Computed values

crystal	case	functional	remark	isotropic ¹¹⁵In hyperfine coupling [MHz]	principal ¹¹⁵In hyperfine value (smallest in size) [MHz]	principal ¹¹⁵In hyperfine value (middle in size) [MHz]	principal ¹¹⁵In hyperfine value (largest in size) [MHz]
InGaZnO<sub>4</sub> in the amorphous state	In atom (neighbours O at 2.09, 2.12, 2.13, 2.18 and 2.27 Å; nearest metal Ga at 3.06 Å; 4.82 Å from the defect) at an O vacancy (charge +1; the missing O was bonded to 3 In and 1 Zn; nearest metals In at 1.8 Å, Zn at 1.9 Å, In at 2.5 Å, In at 2.6 Å and Ga at 3.5 Å)	r2SCAN meta-GGA	not checked against measurements; a learned potential made the glass; this method's Ga and In couplings were 30 to 70% too small in two measured radicals; the isotropic part lacks core polarization; this form is never the stable one in HSE06	45.2	43.7	44.0	47.9
amorphous indium gallium zinc oxide with an atomic ratio of In:Ga:Zn = 3:1:2	In atom (neighbours O at 2.12, 2.16, 2.17, 2.22, 2.24 and 2.27 Å; nearest metal Zn at 3.23 Å; 4.0 Å from the defect) at interstitial H (charge 0; as H on metal; nearest metals Zn at 1.9 Å, In at 2.0 Å, Ga at 2.6 Å, In at 2.9 Å and Zn at 3.0 Å)	LAK on r2SCAN geometries	a learned potential made the glass; the structure isn't a minimum in HSE06; the isotropic part lacks core polarization; this form is never the stable one in HSE06	-50.0	-49.5	-49.6	-50.9
amorphous In-Ga-Zn oxide (In:Ga:Zn = 2:3:1)	In atom (neighbours O at 2.07, 2.09, 2.14, 2.15 and 2.46 Å; nearest metal In at 3.27 Å; 4.1 Å from the defect) at an O vacancy holding one H (charge 0; as H on metal; the missing O was bonded to 2 Ga and 1 Zn; nearest metals Zn at 2.1 Å, In at 2.1 Å, In at 2.5 Å, Ga at 3.2 Å and Ga at 3.6 Å)	HSE06 on r2SCAN geometries	not checked against measurements; a learned potential made the glass; this method's Ga and In couplings were 30 to 70% too small in two measured radicals; the isotropic part lacks core polarization; this form is never the stable one in HSE06	84.1	83.4	83.5	85.2
amorphous In-Ga oxide (In:Ga = 3:1)	In atom (neighbours O at 2.02, 2.05, 2.12 and 2.18 Å; nearest metal Ga at 3.11 Å; 2.12 Å from the defect) at an O vacancy (charge +1; the missing O was bonded to 3 In and 1 Ga; nearest metals In at 2.1 Å, In at 2.1 Å, Ga at 2.4 Å, In at 2.6 Å and In at 3.6 Å)	HSE06 on r2SCAN geometries	not checked against measurements; a learned potential made the glass; it may ionize in a larger cell; this method's Ga and In couplings were 30 to 70% too small in two measured radicals; the isotropic part lacks core polarization; this form is never the stable one in HSE06	838	800	803	910
amorphous In-Zn oxide (In:Zn = 1:3)	In atom (neighbours O at 2.12, 2.12, 2.15 and 2.36 Å; nearest metal Zn at 2.91 Å; 1.93 Å from the defect) with the most spin in its sphere at an O vacancy (charge +1; the missing O was bonded to 1 In and 3 Zn; nearest metals In at 1.9 Å, Zn at 2.0 Å, Zn at 2.1 Å, Zn at 2.3 Å and Zn at 3.4 Å)	r2SCAN meta-GGA	not checked against measurements; a learned potential made the glass; it may ionize in a larger cell; this method's Ga and In couplings were 30 to 70% too small in two measured radicals; the isotropic part lacks core polarization; this form is never the stable one in HSE06	3084	3010	3013	3228
amorphous indium gallium zinc oxide with an atomic ratio of In:Ga:Zn = 2:1:3	In atom (neighbours O at 2.10, 2.15, 2.16, 2.24, 2.25 and 2.61 Å; nearest metal Zn at 3.07 Å; 4.89 Å from the defect) at an O vacancy (charge +1; the missing O was bonded to 1 In and 2 Zn; nearest metals In at 1.4 Å, Zn at 2.5 Å, Zn at 2.8 Å, In at 3.0 Å and Zn at 3.2 Å)	LAK on r2SCAN geometries	not checked against measurements; a learned potential made the glass; the isotropic part lacks core polarization; this form is never the stable one in HSE06	42.5	41.3	41.5	44.6
a-InZnO (In:Zn = 1:1)	In atom (neighbours O at 2.10, 2.15, 2.15, 2.16, 2.28 and 2.31 Å; nearest metal Zn at 2.99 Å; 3.07 Å from the defect) at interstitial H (charge 0; as H on metal; nearest metals Zn at 1.7 Å, Zn at 1.8 Å, In at 3.0 Å, In at 3.1 Å and Zn at 3.2 Å)	LAK on r2SCAN geometries	a learned potential made the glass; the structure isn't a minimum in HSE06; the isotropic part lacks core polarization; this form is never the stable one in HSE06	-51.0	-49.5	-51.2	-52.3
amorphous indium gallium zinc oxide with an atomic ratio of In:Ga:Zn = 4:1:1	In atom (neighbours O at 2.05, 2.07, 2.12 and 2.26 Å; nearest metal Ga at 3.07 Å; 2.07 Å from the defect) at an O vacancy (charge +1; the missing O was bonded to 4 In; nearest metals In at 1.8 Å, In at 2.1 Å, In at 2.2 Å, In at 2.6 Å and In at 3.6 Å)	r2SCAN meta-GGA	not checked against measurements; a learned potential made the glass; this method's Ga and In couplings were 30 to 70% too small in two measured radicals; the isotropic part lacks core polarization; this form is never the stable one in HSE06	657	619	621	730
a-InGaO (In:Ga = 2:1)	In atom (neighbours O at 2.12, 2.14, 2.15, 2.16 and 2.25 Å; nearest metal In at 3.21 Å; 4.45 Å from the defect) at an O vacancy (charge +1; the missing O was bonded to 2 In and 1 Ga; nearest metals In at 1.8 Å, In at 2.1 Å, Ga at 2.6 Å, Ga at 3.2 Å and Ga at 3.4 Å)	r2SCAN meta-GGA	not checked against measurements; a learned potential made the glass; this method's Ga and In couplings were 30 to 70% too small in two measured radicals; the isotropic part lacks core polarization; this form is never the stable one in HSE06	84.1	83.5	84.0	84.8
amorphous indium gallium zinc oxide with an atomic ratio of In:Ga:Zn = 3:1:1	In atom (neighbours O at 2.08, 2.13, 2.19, 2.22, 2.27 and 2.40 Å; nearest metal Ga at 3.08 Å; 4.6 Å from the defect) at an O vacancy holding two H (charge +1; as two H on metals; the missing O was bonded to 1 In and 3 Zn; nearest metals Zn at 2.0 Å, Zn at 2.1 Å, In at 2.2 Å, Zn at 2.8 Å and Zn at 3.3 Å)	LAK on r2SCAN geometries	a learned potential made the glass; the structure isn't a minimum in HSE06; the isotropic part lacks core polarization; this form is never the stable one in HSE06	-42.3	-40.2	-43.2	-43.5
a-InGaO (In:Ga = 1:5)	In atom (neighbours O at 2.04, 2.08, 2.10, 2.18 and 2.19 Å; nearest metal Ga at 2.99 Å; 4.67 Å from the defect) at an O vacancy holding one H (charge 0; as H on metal; the missing O was bonded to 1 In and 2 Ga; nearest metals Ga at 1.8 Å, Ga at 2.0 Å, In at 2.1 Å, Ga at 3.6 Å and Ga at 3.6 Å)	r2SCAN meta-GGA	not checked against measurements; a learned potential made the glass; it may ionize in a larger cell; this method's Ga and In couplings were 30 to 70% too small in two measured radicals; the isotropic part lacks core polarization; this form is never the stable one in HSE06	213	212	213	214
amorphous indium gallium zinc oxide with an atomic ratio of In:Ga:Zn = 1:2:1	In atom (neighbours O at 2.09, 2.10, 2.13 and 2.22 Å; H at 2.23 Å; nearest metal Ga at 2.76 Å; 1.84 Å from the defect) at an O vacancy holding one H (charge 0; as H on metal; the missing O was bonded to 1 In, 2 Ga and 1 Zn; nearest metals Ga at 1.7 Å, In at 1.8 Å, Ga at 2.1 Å, Zn at 2.6 Å and Zn at 3.6 Å)	LAK on r2SCAN geometries	not checked against measurements; a learned potential made the glass; the isotropic part lacks core polarization; this form is never the stable one in HSE06	1305	1233	1238	1444
amorphous indium gallium zinc oxide with an atomic ratio of In:Ga:Zn = 4:2:3	In atom (neighbours O at 2.04, 2.08, 2.10, 2.11 and 2.25 Å; nearest metal Zn at 3.11 Å; 5.04 Å from the defect) at an O vacancy (charge +1; the missing O was bonded to 1 In, 1 Ga and 1 Zn; nearest metals Ga at 1.9 Å, Zn at 2.4 Å, In at 2.5 Å, Zn at 2.9 Å and In at 3.5 Å)	r2SCAN meta-GGA	not checked against measurements; a learned potential made the glass; it may ionize in a larger cell; this method's Ga and In couplings were 30 to 70% too small in two measured radicals; the isotropic part lacks core polarization; this form is never the stable one in HSE06	137	134	134	142
In<sub>2</sub>O<sub>3</sub> in the amorphous state	In atom (neighbours O at 2.05, 2.10, 2.16 and 2.27 Å; nearest metal In at 3.13 Å; 2.23 Å from the defect) with the most spin in its sphere at an O vacancy (charge +1; the missing O was bonded to 4 In; nearest metals In at 1.9 Å, In at 2.2 Å, In at 2.3 Å, In at 2.6 Å and In at 3.6 Å)	HSE06 on r2SCAN geometries	not checked against measurements; a learned potential made the glass; it may ionize in a larger cell; this method's Ga and In couplings were 30 to 70% too small in two measured radicals; the isotropic part lacks core polarization; this form is never the stable one in HSE06	2202	2125	2126	2354
amorphous indium gallium zinc oxide with an atomic ratio of In:Ga:Zn = 3:2:1	In atom (neighbours O at 2.05, 2.07, 2.23 and 2.52 Å; nearest metal Ga at 2.96 Å; 2.4 Å from the defect) with the most spin in its sphere at an O vacancy holding one H (charge 0; as H on metal; the missing O was bonded to 2 In, 1 Ga and 1 Zn; nearest metals Ga at 1.9 Å, In at 2.4 Å, Zn at 2.5 Å, In at 2.6 Å and In at 3.6 Å)	LAK on r2SCAN geometries	not checked against measurements; a learned potential made the glass; it may ionize in a larger cell; the isotropic part lacks core polarization; this form is never the stable one in HSE06	5305	5196	5200	5519
a-InZnO (In:Zn = 2:1)	In atom (neighbours O at 2.09, 2.11 and 2.12 Å; nearest metal Zn at 3.13 Å; 2.4 Å from the defect) with the most spin in its sphere at an O vacancy (charge +1; the missing O was bonded to 1 In and 3 Zn; nearest metals Zn at 1.9 Å, Zn at 2.4 Å, In at 2.4 Å, Zn at 2.5 Å and In at 3.3 Å)	HSE06 on r2SCAN geometries	not checked against measurements; a learned potential made the glass; this method's Ga and In couplings were 30 to 70% too small in two measured radicals; the isotropic part lacks core polarization; this form is never the stable one in HSE06	4142	4040	4045	4341
a-InZnO (In:Zn = 5:1)	In atom (neighbours O at 2.05, 2.21, 2.23, 2.23, 2.33 and 2.52 Å; nearest metal In at 3.11 Å; 6.82 Å from the defect) at an O vacancy holding one H (charge 0; as H on metal; the missing O was bonded to 3 In and 1 Zn; nearest metals Zn at 2.1 Å, In at 2.1 Å, In at 2.2 Å, In at 2.4 Å and In at 3.4 Å)	LAK on r2SCAN geometries	not checked against measurements; a learned potential made the glass; it may ionize in a larger cell; the isotropic part lacks core polarization; this form is never the stable one in HSE06	54.6	52.3	53.0	58.5
amorphous indium gallium zinc oxide with an atomic ratio of In:Ga:Zn = 1:1:2	In atom (neighbours O at 2.10, 2.11, 2.14 and 2.18 Å; nearest metal Zn at 2.81 Å; 2.06 Å from the defect) with the most spin in its sphere at an O vacancy (charge +1; the missing O was bonded to 3 In and 1 Zn; nearest metals Zn at 1.9 Å, In at 2.1 Å, In at 2.4 Å, In at 2.7 Å and Zn at 3.6 Å)	LAK on r2SCAN geometries	not checked against measurements; a learned potential made the glass; it may ionize in a larger cell; the isotropic part lacks core polarization; this form is never the stable one in HSE06	3708	3634	3638	3852
amorphous In-Ga-Zn oxide (In:Ga:Zn = 2:1:1)	In atom (neighbours O at 2.12, 2.13, 2.17, 2.17 and 2.32 Å; nearest metal Zn at 2.97 Å; 2.09 Å from the defect) with the most spin in its sphere at an O vacancy (charge +1; the missing O was bonded to 3 In and 1 Zn; nearest metals In at 2.1 Å, Zn at 2.2 Å, In at 2.3 Å, In at 2.5 Å and Ga at 3.3 Å)	HSE06 on r2SCAN geometries	not checked against measurements; a learned potential made the glass; it may ionize in a larger cell; this method's Ga and In couplings were 30 to 70% too small in two measured radicals; the isotropic part lacks core polarization; this form is never the stable one in HSE06	1690	1645	1646	1780
a-InGaO (In:Ga = 1:1)	In atom (neighbours O at 2.13, 2.19, 2.20 and 2.37 Å; nearest metal Ga at 3.13 Å; 2.01 Å from the defect) with the most spin in its sphere at an O vacancy (charge +1; the missing O was bonded to 2 In and 1 Ga; nearest metals In at 2.0 Å, Ga at 3.1 Å, In at 3.1 Å, Ga at 3.2 Å and Ga at 3.2 Å)	LAK on r2SCAN geometries	not checked against measurements; a learned potential made the glass; the isotropic part lacks core polarization; this form is never the stable one in HSE06	7858	7754	7765	8055
amorphous indium gallium zinc oxide with an atomic ratio of In:Ga:Zn = 5:1:3	In atom (neighbours O at 2.08, 2.15, 2.16, 2.18 and 2.19 Å; nearest metal Zn at 3.16 Å; 5.02 Å from the defect) at an O vacancy (charge +1; the missing O was bonded to 2 In, 1 Ga and 1 Zn; nearest metals In at 2.1 Å, Zn at 2.3 Å, In at 2.6 Å, In at 3.2 Å and Ga at 3.2 Å)	r2SCAN meta-GGA	not checked against measurements; a learned potential made the glass; it may ionize in a larger cell; this method's Ga and In couplings were 30 to 70% too small in two measured radicals; the isotropic part lacks core polarization; this form is never the stable one in HSE06	163	162	163	164
amorphous indium gallium zinc oxide with an atomic ratio of In:Ga:Zn = 1:4:1	In atom (neighbours O at 2.03, 2.09, 2.10, 2.19 and 2.28 Å; nearest metal Zn at 3.12 Å; 4.41 Å from the defect) at an O vacancy holding two H (charge +1; as H2; the missing O was bonded to 3 Ga; nearest metals Ga at 1.9 Å, Ga at 2.4 Å, Ga at 2.8 Å, Ga at 3.0 Å and Ga at 3.2 Å)	LAK on r2SCAN geometries	not checked against measurements; a learned potential made the glass; the isotropic part lacks core polarization; this form is never the stable one in HSE06	79.0	76.0	77.0	85.0
a-InZnO (In:Zn = 1:2)	In atom (neighbours O at 2.07, 2.12, 2.17 and 2.17 Å; nearest metal Zn at 3.09 Å; 1.96 Å from the defect) at an O vacancy (charge +1; the missing O was bonded to 4 In; nearest metals In at 1.9 Å, In at 2.0 Å, In at 2.5 Å, Zn at 2.9 Å and In at 3.0 Å)	HSE06 on r2SCAN geometries	not checked against measurements; a learned potential made the glass; it may ionize in a larger cell; this method's Ga and In couplings were 30 to 70% too small in two measured radicals; the isotropic part lacks core polarization; this form is never the stable one in HSE06	767	737	742	822
a-InZnO (In:Zn = 1:5)	In atom (neighbours O at 2.13, 2.13, 2.14 and 2.24 Å; nearest metal Zn at 2.81 Å; 2.28 Å from the defect) with the most spin in its sphere at an O vacancy holding one H (charge 0; as H on metal; the missing O was bonded to 2 In and 1 Zn; nearest metals In at 2.3 Å, Zn at 2.5 Å, Zn at 2.6 Å, In at 2.7 Å and In at 2.8 Å)	r2SCAN meta-GGA	not checked against measurements; a learned potential made the glass; the structure isn't a minimum in HSE06; this method's Ga and In couplings were 30 to 70% too small in two measured radicals; the isotropic part lacks core polarization; this form is never the stable one in HSE06	2365	2271	2273	2550